{"compound": "HgMgO2", "space_group": "No. 38", "method": "PBE", "volume [Å³/atom]": 13.3}